Simulation summary

An O atom (bonded to 2 In and 1 Ga; 2.82 Å from the defect) at interstitial H (charge -1; as H on metal; nearest metals Ga at 1.6 Å, Zn at 2.9 Å, Ga at 3.2 Å, In at 3.2 Å and Ga at 3.3 Å) in InGaZnO$_{4}$ in the amorphous phase was studied in r2SCAN (remark: not checked against measurements; a learned potential made the glass; usually not the lowest form at this charge; without the cell's charged background, about 0.2 eV higher per unit of positive charge; with the core hole its sign may differ), where its initial-state O 1s binding-energy shift (relative to its element's mean in the defect-free film) equals -0.61 eV and its initial-state O 1s binding-energy shift (relative to the same atom without the defect) equals -0.12 eV.